Calculated properties

Within r2SCAN, the (11-20) surface of Pd3AuSn6 (R-3m) (6.6 Å film) is found to have a work function of 4.4 eV.
Within LDA, a neutral phosphorus-on-arsenic antisite defect (site 2 of 3) in Ga8P5As3 (P1) (32-atom supercell) is found to have a calculated widest band gap in the vicinity of the Fermi level of 0.982 eV and a calculated gap between the highest occupied and lowest unoccupied levels of 0.982 eV.
SnSi3 (P3m1) was studied in LDA, where its DOS within ~0.4 eV of EF equals 0.121 states/eV per atom.
Within HSE06, the AlB2P2As (100) surface (I-4m2) (thickness t = 6.9 Å) is found to have a VBM depth below vacuum of 5.0 eV.